Computed values

Lu2BC2 (I4/mmm, #139), wavelength: 633, thickness: 10 | DFT-PBE | smallest principal value of ħω_p 2.87 eV | reflectance at 633 nm 38 % | LSPR quality factor −ε′/ε″ (λ = 633 nm) 0.00 | color coordinate L* 67 | a* (+ red, − green) -2 | b* color value (+ yellow, − blue) 6
MgPd4In3 (Im-3m), wavelength: 633, thickness: 10 | DFT-PBEsol | smallest principal value of ħω_p 7.48 eV | second-largest principal plasma energy ħω_p as a fraction of the largest 1 | photon-energy span of the hyperbolic band 0.00 eV | variation of reflectance R with polarisation at 633 nm 0 points
Li2MgBi (Fm-3m, #225) | DFT-r2SCAN | smallest principal value of ħω_p 5.97 eV | solar absorptance of a flat surface 44 % | LSPR quality factor −ε′/ε″ (λ = 300 nm) 1.06 | reflectance at 300 nm 66 % | visible light transmittance of a film 10 nm thick 24 % | variation of reflectance R with polarisation at 300 nm 0 points
CuZnS4 (P2_1/c, #14) | DFT-r2SCAN | smallest principal value of ħω_p 2.86 eV | solar absorptance of a flat surface 69 % | LSPR quality factor −ε′/ε″ (λ = 633 nm) 0.00 | reflectance at 633 nm 16 % | visible light transmittance of a film 10 nm thick 77 % | variation of reflectance R with polarisation at 633 nm 2 points
SrAc2Te2Se (Immm, #71) | r2SCAN+rVV10 | smallest principal value of ħω_p 3.63 eV | solar absorptance of a flat surface 54 % | LSPR quality factor −ε′/ε″ (λ = 633 nm) 0.00 | reflectance at 633 nm 14 % | visible light transmittance of a film 200 nm thick 14 % | variation of reflectance R with polarisation at 633 nm 17 points
Ti2Ga2C (P63/mmc), wavelength: 532, thickness: 10 | DFT-PBEsol | smallest principal value of ħω_p 1.40 eV | reflectance at 532 nm 56 % | LSPR quality factor −ε′/ε″ (λ = 532 nm) 0.02 | color coordinate L* 79 | a* (+ red, − green) -1 | b* color value (+ yellow, − blue) 3
NaW2O6 (P4/m, #83) | DFT-r2SCAN | smallest principal value of ħω_p 2.99 eV | solar absorptance of a flat surface 52 % | LSPR quality factor −ε′/ε″ (λ = 633 nm) 0.00 | reflectance at 633 nm 27 % | visible light transmittance of a film 10 nm thick 96 % | variation of reflectance R with polarisation at 633 nm 78 points
In2NbS2 (R3m) | r2SCAN+rVV10 | smallest principal value of ħω_p 1.52 eV | solar absorptance of a flat surface 38 % | LSPR quality factor −ε′/ε″ (λ = 633 nm) 0.61 | reflectance at 633 nm 64 %
CsCl-type CaTl, wavelength: 555, thickness: 10 | DFT-PBEsol | smallest principal value of ħω_p 6.43 eV | second-largest principal plasma energy ħω_p as a fraction of the largest 1 | reflectance at 555 nm 51 % | LSPR quality factor −ε′/ε″ (λ = 555 nm) 0.44 | color coordinate L* 80 | a* (+ red, − green) 10
AgO (Cccm, #66) | DFT-r2SCAN | smallest principal value of ħω_p 2.09 eV | solar absorptance of a flat surface 53 % | visible light transmittance of a film 200 nm thick 0.0 %
orthorhombic CuS (Cmcm, #63), wavelength: 633, thickness: 10 | DFT-PBE | smallest principal value of ħω_p 1.29 eV | optical transmission window width above the lowest-energy plasmon 0.25 eV | reflectance at 633 nm 20 % | LSPR quality factor −ε′/ε″ (λ = 633 nm) 0.00 | color coordinate L* 59 | a* (+ red, − green) -12
BaSn3 (Pm-3m), wavelength: 532, thickness: 10 | DFT-PBE | smallest principal value of ħω_p 4.28 eV | reflectance at 532 nm 77 % | LSPR quality factor −ε′/ε″ (λ = 532 nm) 1.40 | color coordinate L* 91 | a* (+ red, − green) 1 | b* color value (+ yellow, − blue) 0.00
SrMgHg2 (Fm-3m, #225), wavelength: 633, thickness: 10 | DFT-PBEsol | smallest principal value of ħω_p 6.38 eV | reflectance at 633 nm 83 % | LSPR quality factor −ε′/ε″ (λ = 633 nm) 2.43 | color coordinate L* 90 | a* (+ red, − green) -5 | b* color value (+ yellow, − blue) 26
Li5Zr2N4 (P-3m1, #164) | DFT-r2SCAN | smallest principal value of ħω_p 0.97 eV | solar absorptance of a flat surface 67 % | visible light transmittance of a film 200 nm thick 35 %
Zr3CN2 (P-3m1), wavelength: 800, thickness: 10 | DFT-PBEsol | smallest principal value of ħω_p 7.17 eV | second-largest principal plasma energy ħω_p as a fraction of the largest 1 | reflectance at 800 nm 90 % | LSPR quality factor −ε′/ε″ (λ = 800 nm) 4.69 | color coordinate L* 64 | a* (+ red, − green) 27
PtAlGe (Pnma, #62), wavelength: 633, thickness: 10 | DFT-PBEsol | smallest principal value of ħω_p 5.16 eV | reflectance at 633 nm 56 % | LSPR quality factor −ε′/ε″ (λ = 633 nm) 0.44 | color coordinate L* 75 | a* (+ red, − green) 5 | b* color value (+ yellow, − blue) 4
LiTiIn4 (Pmmm, #47), wavelength: 300, thickness: 10 | DFT-r2SCAN | smallest principal value of ħω_p 2.43 eV | reflectance at 300 nm 69 % | LSPR quality factor −ε′/ε″ (λ = 300 nm) 1.20 | color coordinate L* 86 | a* (+ red, − green) -1 | b* color value (+ yellow, − blue) -1
Ir3Te8 (R-3) | r2SCAN+rVV10 | smallest principal value of ħω_p 1.67 eV | solar absorptance of a flat surface 54 % | second-largest principal plasma energy ħω_p as a fraction of the largest 1 | mean absorption cross section per unit volume of a small sphere in water at wavelengths from 400 to 700 nm 7.7 μm² per μm³
Sc2Cd6SnC (R-3m, #166), wavelength: 532, thickness: 10 | DFT-PBEsol | smallest principal value of ħω_p 1.90 eV | second-largest principal plasma energy ħω_p as a fraction of the largest 1 | reflectance at 532 nm 85 % | LSPR quality factor −ε′/ε″ (λ = 532 nm) 2.34 | color coordinate L* 94 | a* (+ red, − green) 0.00
HfTa10O25 (P-4m2), wavelength: 633, thickness: 10 | DFT-r2SCAN | smallest principal value of ħω_p 0.04 eV | second-largest principal plasma energy ħω_p as a fraction of the largest 1 | optical transmission window width above the lowest-energy plasmon 2.51 eV | reflectance at 633 nm 29 % | LSPR quality factor −ε′/ε″ (λ = 633 nm) 0.00 | color coordinate L* 35
BaBiI (P4/nmm, #129) | DFT-r2SCAN | smallest principal value of ħω_p 0.15 eV | solar absorptance of a flat surface 45 % | LSPR quality factor −ε′/ε″ (λ = 633 nm) 0.00 | reflectance at 633 nm 64 % | visible light transmittance of a film 10 nm thick 85 %
Lu2Cd3Sn3 (R-3m, #166), wavelength: 633, thickness: 10 | DFT-r2SCAN | smallest principal value of ħω_p 4.94 eV | second-largest principal plasma energy ħω_p as a fraction of the largest 1 | reflectance at 633 nm 70 % | LSPR quality factor −ε′/ε″ (λ = 633 nm) 0.48 | color coordinate L* 87 | a* (+ red, − green) -2
1T-PdSe2, wavelength: 633, thickness: 10 | DFT-r2SCAN | smallest principal value of ħω_p 4.69 eV | reflectance at 633 nm 70 % | LSPR quality factor −ε′/ε″ (λ = 633 nm) 0.42 | color coordinate L* 89 | a* (+ red, − green) -1 | b* color value (+ yellow, − blue) 0.00
NaBe2As2 (I4/mmm, #139) | r2SCAN+rVV10 | smallest principal value of ħω_p 0.52 eV | solar absorptance of a flat surface 41 % | LSPR quality factor −ε′/ε″ (λ = 633 nm) 0.08 | reflectance at 633 nm 69 % | visible light transmittance of a film 10 nm thick 84 % | variation of reflectance R with polarisation at 633 nm 61 points